Calculated properties

r2SCAN+U predicts that BaV$_2$P$_4$O$_{14}$ (C2/c) has a ⟨V$_{Bader}$⟩(Ba) of 24.3 Å^3, a ⟨V$_{Bader}$⟩(V) of 8.1 Å^3, a ⟨V$_{Bader}$⟩(P) of 2.8 Å^3 and a ⟨V$_{Bader}$⟩(O) of 15.2 Å^3.
r2SCAN meta-GGA predicts that bcc lead has a ⟨V$_{Bader}$⟩(Pb) of 31.0 Å^3.
r2SCAN+rVV10 gives Sn$_6$TiF$_{16}$ (C2/c) a ⟨V$_{Bader}$⟩(Ti) of 6.5 Å^3, a ⟨V$_{Bader}$⟩(Sn) of 22.1 Å^3 and a ⟨V$_{Bader}$⟩(F) of 14.3 Å^3.
r2SCAN meta-GGA gives SnNb6S8 (P-3) a ⟨V$_{Bader}$⟩(Sn) of 26.8 Å^3, a ⟨V$_{Bader}$⟩(Nb) of 13.3 Å^3 and a ⟨V$_{Bader}$⟩(S) of 20.7 Å^3.
r2SCAN+rVV10 predicts that Pu$_2$LaCs$_3$Te$_6$ (C2/m) has a ⟨V$_{Bader}$⟩(Cs) of 40.9 Å^3, a ⟨V$_{Bader}$⟩(La) of 24.0 Å^3, a ⟨V$_{Bader}$⟩(Pu) of 23.9 Å^3 and a ⟨V$_{Bader}$⟩(Te) of 50.5 Å^3.
r2SCAN+rVV10 predicts that Pb2HgCrO6 (P-1) has a ⟨V$_{Bader}$⟩(Pb) of 22.5 Å^3, a ⟨V$_{Bader}$⟩(Hg) of 21.7 Å^3, a ⟨V$_{Bader}$⟩(Cr) of 7.2 Å^3 and a ⟨V$_{Bader}$⟩(O) of 14.9 Å^3.
r2SCAN meta-GGA predicts that RhScSi (Pnma) has a ⟨V$_{Bader}$⟩(Sc) of 10.6 Å^3, a ⟨V$_{Bader}$⟩(Rh) of 21.0 Å^3 and a ⟨V$_{Bader}$⟩(Si) of 16.1 Å^3.
r2SCAN+U+rVV10 predicts that CoNiRbCl$_6$ (P312) has a ⟨V$_{Bader}$⟩(Rb) of 28.2 Å^3, a ⟨V$_{Bader}$⟩(Ni) of 10.0 Å^3, a ⟨V$_{Bader}$⟩(Co) of 8.7 Å^3 and a ⟨V$_{Bader}$⟩(Cl) of 27.7 Å^3.
r2SCAN meta-GGA gives HgK$_2$F$_6$ (P-3m1) a ⟨V$_{Bader}$⟩(K) of 18.6 Å^3, a ⟨V$_{Bader}$⟩(Hg) of 14.0 Å^3 and a ⟨V$_{Bader}$⟩(F) of 14.7 Å^3.
r2SCAN+rVV10 gives PaLi$_2$Se$_3$ (Immm) a ⟨V$_{Bader}$⟩(Li) of 4.0 Å^3, a ⟨V$_{Bader}$⟩(Pa) of 21.0 Å^3 and a ⟨V$_{Bader}$⟩(Se) of 36.1 Å^3.
r2SCAN meta-GGA predicts that Mo$_2$W$_5$V$_4$ (C2/m) has a ⟨V$_{Bader}$⟩(V) of 10.7 Å^3, a ⟨V$_{Bader}$⟩(W) of 17.7 Å^3 and a ⟨V$_{Bader}$⟩(Mo) of 16.1 Å^3.
r2SCAN+rVV10 gives Ba$_5$Sb$_2$P (Pnma) a ⟨V$_{Bader}$⟩(Ba) of 32.7 Å^3, a ⟨V$_{Bader}$⟩(Sb) of 56.0 Å^3 and a ⟨V$_{Bader}$⟩(P) of 42.7 Å^3.
r2SCAN+rVV10 predicts that Rb2MgNpS4 (P2/m) has a ⟨V$_{Bader}$⟩(Rb) of 26.7 Å^3, a ⟨V$_{Bader}$⟩(Mg) of 6.2 Å^3, a ⟨V$_{Bader}$⟩(Np) of 19.1 Å^3 and a ⟨V$_{Bader}$⟩(S) of 32.0 Å^3.
r2SCAN meta-GGA predicts that Zr$_3$CS$_3$ (P2$_1$/m) has a ⟨V$_{Bader}$⟩(Zr) of 12.6 Å^3, a ⟨V$_{Bader}$⟩(C) of 15.7 Å^3 and a ⟨V$_{Bader}$⟩(S) of 24.9 Å^3.
r2SCAN meta-GGA gives Ba3Zn4Sn4 (Immm) a ⟨V$_{Bader}$⟩(Ba) of 29.1 Å^3, a ⟨V$_{Bader}$⟩(Zn) of 22.2 Å^3 and a ⟨V$_{Bader}$⟩(Sn) of 35.3 Å^3.
r2SCAN meta-GGA predicts that Y$_5$La$_3$S$_8$ (R-3m) has a ⟨V$_{Bader}$⟩(La) of 22.4 Å^3, a ⟨V$_{Bader}$⟩(Y) of 15.6 Å^3 and a ⟨V$_{Bader}$⟩(S) of 27.3 Å^3.
r2SCAN meta-GGA predicts that Ba2NiIrGa6 (R-3m) has a ⟨V$_{Bader}$⟩(Ba) of 26.9 Å^3, a ⟨V$_{Bader}$⟩(Ni) of 17.2 Å^3, a ⟨V$_{Bader}$⟩(Ir) of 25.1 Å^3 and a ⟨V$_{Bader}$⟩(Ga) of 19.8 Å^3.
r2SCAN+rVV10 predicts that SnK$_4$GeSe$_6$ (P1) has a ⟨V$_{Bader}$⟩(K) of 22.5 Å^3, a ⟨V$_{Bader}$⟩(Sn) of 21.6 Å^3, a ⟨V$_{Bader}$⟩(Ge) of 16.1 Å^3 and a ⟨V$_{Bader}$⟩(Se) of 42.1 Å^3.
r2SCAN+U+rVV10 gives MnMgRbBr$_5$ (C2/c) a ⟨V$_{Bader}$⟩(Rb) of 28.6 Å^3, a ⟨V$_{Bader}$⟩(Mg) of 6.1 Å^3, a ⟨V$_{Bader}$⟩(Mn) of 15.2 Å^3 and a ⟨V$_{Bader}$⟩(Br) of 40.5 Å^3.
r2SCAN+U gives RuCo$_3$La$_4$O$_{12}$ (P-1) a ⟨V$_{Bader}$⟩(La) of 17.4 Å^3, a ⟨V$_{Bader}$⟩(Co) of 8.1 Å^3, a ⟨V$_{Bader}$⟩(Ru) of 9.5 Å^3 and a ⟨V$_{Bader}$⟩(O) of 11.6 Å^3.
r2SCAN+rVV10 gives MgY$_3$Ca$_3$Te$_8$ (R-3m) a ⟨V$_{Bader}$⟩(Ca) of 14.6 Å^3, a ⟨V$_{Bader}$⟩(Y) of 16.6 Å^3, a ⟨V$_{Bader}$⟩(Mg) of 7.0 Å^3 and a ⟨V$_{Bader}$⟩(Te) of 46.9 Å^3.
r2SCAN meta-GGA gives Ti3PdO (I4/mcm) a ⟨V$_{Bader}$⟩(Ti) of 11.0 Å^3, a ⟨V$_{Bader}$⟩(Pd) of 25.8 Å^3 and a ⟨V$_{Bader}$⟩(O) of 9.7 Å^3.
r2SCAN meta-GGA gives AgScCr$_2$O$_8$·2H$_2$O (P-1) a ⟨V$_{Bader}$⟩(Ag) of 18.5 Å^3, a ⟨V$_{Bader}$⟩(Sc) of 8.4 Å^3, a ⟨V$_{Bader}$⟩(Cr) of 7.1 Å^3, a ⟨V$_{Bader}$⟩(O) of 15.3 Å^3 and a ⟨V$_{Bader}$⟩(H) of 1.6 Å^3.
r2SCAN meta-GGA predicts that Eu$_2$Ba$_3$Si$_2$N$_6$ (C2/c) has a ⟨V$_{Bader}$⟩(Ba) of 25.4 Å^3, a ⟨V$_{Bader}$⟩(Eu) of 20.6 Å^3, a ⟨V$_{Bader}$⟩(Si) of 3.6 Å^3 and a ⟨V$_{Bader}$⟩(N) of 17.9 Å^3.